| compound | space group | method | remark | ΔH_mix relative to Sr2ScVO6 (I4/m) and Ca2ScVO6 (I4/m) [meV atom⁻¹] |
|---|---|---|---|---|
| SrCaScVO6 | I-4, no. 82 | PBE+U | doubtful: it includes the strain energy of another functional's geometry | 4.626 |